{"formula": "SrScPt₂In", "sg": "I-4m2, #119", "case": "neutral Pt-site vacancy, 25-atom supercell, referenced to the pure elements", "xc": "r²SCAN+SOC", "remark": "doubtful: it includes the strain energy of another functional's geometry", "formation enthalpy [eV]": 2.59}
{"formula": "ZrTiSe₂Te₂", "case": "neutral Ti on the Te site in a sheet, 36-atom supercell, referenced to the pure elements", "xc": "DFT (r2SCAN)", "formation enthalpy [eV]": 2.34}
{"formula": "Y₄Rh", "sg": "I-42d, #122", "case": "Pd at the Rh position, site fraction 1/6", "xc": "DFT (PBEsol)", "unit cell dimension a [Å]": 8.527, "c-axis lattice parameter [Å]": 7.857, "mean dopant-site bond length (CN = 4) [Å]": 2.698, "relative change in volume per atom [%]": 0.158}
{"formula": "TaPt₂Al₅", "sg": "Fmmm, #69", "xc": "MS0", "density of states within about 0.4 eV of the Fermi energy [states/eV per atom]": 0.360}
{"formula": "TaMo", "sg": "P4mm, #99", "case": "neutral Ta-site vacancy (next to 8 Mo), periodic cell with 24 atoms", "xc": "DFT (r2SCAN)", "avg. 1NN radial relaxation around the defect (+ outward, − inward) [Å]": -0.023, "max. displacement of host atoms [Å]": 0.033}
{"formula": "TaS₂", "sg": "R-3m, #166", "case": "Ge at the S position (site 1 of 2), 25% Ge doping", "xc": "rev-vdW-DF2", "density of states within about 0.4 eV of the Fermi energy [states/eV per atom]": 0.495}
{"formula": "Cd₄HgS₄Se", "sg": "Imm2, #44", "xc": "Stillinger-Weber (force field)", "bulk modulus [GPa]": 60}
{"formula": "Ta₅Pt", "sg": "C2/m, #12", "case": "(100) surface plane, 9.6 Å thick film", "xc": "DFT (r2SCAN)", "remark": "doubtful: the cells may differ in a second way, such as a distortion that only some of them made, so their differences needn't come from the stated change", "density of states within about 0.2 eV of the Fermi energy [states/eV per atom]": 1.075}
{"formula": "FeNi₆", "sg": "Immm, #71", "xc": "DFT (r2SCAN)", "calculated band gap [eV]": 0.00}
{"formula": "MgCd2Hg2Te5", "sg": "R3m", "case": "(11-20) surface, 6.9 Å film", "xc": "r²SCAN+D4", "electron affinity (EA) [eV]": 3.82}
{"formula": "ZrTi₂Sn₂S₁₀", "sg": "P3m1, #156", "case": "neutral O in an interstitial position, periodic cell with 45 atoms", "xc": "HSEsol+SOC", "calculated largest energy gap near the Fermi level [eV]": 0.903, "calculated energy gap between occupied and unoccupied states [eV]": 0.903}
{"formula": "CaCu₂GeSe₄", "sg": "I-42m, #121", "xc": "DFT (PBEsol)", "mean atomic volume [A^3/atom]": 23.4}